Computed values

Within HSE06, the Ga$_2$STe$_2$(1 0 0) surface (space group Imm2) (8.2 Å thick film) is found to have a surface energy of 0.29 J/m2.
V$_5$WRu$_4$ (space group P4/mmm) was studied in PBEsol, where its density of states within about 0.2 eV of the Fermi level equals 1.173 states/eV per atom.
Within r2SCAN+rVV10, Ni$_6$InPdSn$_3$Sb (space group Pmm2) is found to have a density of states within about 0.4 eV of the Fermi level of 0.554 states/eV per atom.
Within r2SCAN, In$_6$AlGa$_3$P$_{10}$ (space group Pm) is found to have an electron effective mass of 0.12 m_e.
$\mathrm{Pd_{Sn}}^{×}$ in a sheet of Pd$_5$SnTe$_2$ (32 atoms per supercell) was studied in HSE06, where its density of states within about 0.4 eV of the Fermi level equals 0.399 states/eV per atom.
Within r2SCAN+SOC, Pb substituting for Ga (site 1 of 2) in InCu3Ga4O8 (space group Pmm2) (1 in 8) is found to have a substitution energy of 5.07 eV.
CaLaTi$_2$O$_6$ (space group R32) was studied in PBEsol+U, where its density of states within about 0.4 eV of the Fermi level equals 0.307 states/eV per atom.
Within r2SCAN+rVV10, Re substituting for Ca in CaGe2O5 (space group P-1) (1 in 4) is found to have a net spin moment of the cell of 3.074 μB and a largest spin moment on one atom of 1.790 μB.
Within HSE06, Pd$_{13}$Au$_3$ (space group Amm2) is found to have a density of states within about 0.4 eV of the Fermi level of 1.044 states/eV per atom.
$\mathrm{v_{Br}}^{×}$ in a sheet of ZrSHBr (supercell size: 48 atoms, reference: pure elements) was studied in LDA (remark: doubtful: it includes the strain energy of another functional's geometry), where its formation energy equals 3.73 eV.
Sc substituting for Ti in Ti3Sn (space group Pm-3m) (16.7% Sc) was studied in r2SCAN, where its lattice constant a equals 4.207 Å, its mean distance from the doped site to its 12 nearest neighbours equals 2.975 Å and its change in volume per atom equals 3.861 %.
Within r2SCAN+SOC, the SbP$_5$(0 0 1) surface (space group P2$_1$/m) (16.3 Å thick film) is found to have a work function of 4.85 eV.
Within PBEsol, the FeZn$_2$(0 0 1) surface (space group Cmcm) (4.2 Å thick film) is found to have a spin polarisation near the Fermi level of -52.54 % and a largest spin moment on one atom of 2.342 μB.
Within HSE06, $\mathrm{v_{Cd}}^{×}$ in PbCdSe$_2$ (space group R3m) (28 atoms per supercell) is found to have a calculated widest gap near the Fermi level of 1.802 eV and a calculated gap between filled and empty levels of 0.000 eV.
$\mathrm{Cu_{Fe}}$ in Hf$_2$Fe$_2$Zn (space group P4/mbm) (substituted fraction x = 1/12) was studied in PBEsol, where its density of states within about 0.4 eV of the Fermi level equals 0.959 states/eV per atom, its spin polarisation near the Fermi level equals -1.70 % and its largest spin moment on one atom equals 0.281 μB.
Within r2SCAN, $\mathrm{As_{Se}}$ (next to 6 Ge) in SnGe$_5$Se$_3$Te$_3$ (space group Cm) (substituted fraction x = 1/9) is found to have a lattice constant a of 14.67 Å, a lattice constant b of 4.057 Å, a lattice constant c of 12.09 Å, a mean distance from the doped site to its 6 nearest neighbours of 2.821 Å and a change in volume per atom of -2.184 %.